* amorphous InGaZnO$_4$ surface with OH at an areal density of 6.9 nm⁻², surface Ga atom (bonded to 4 O, and to O of the adsorbate; 1.1 Å below the adsorbate-free surface's top heavy atom) beside the adsorbed product of the step O-WF5* + H2O → O-WF4(OH)* + HF (earlier: WF6 binds at O-H and loses F as HF), adsorbate coverage of 0.86 per nm²: r2SCAN on r2SCAN+rVV10 geometries (remark: one small patch, and a learned potential made the glass; the surface is metastable, as it has a lower form; the product may have lower forms) Bader charge of Ga (ground state) 1.95 e, Bader charge of Ga (with the core hole, counting its charge) 2.36 e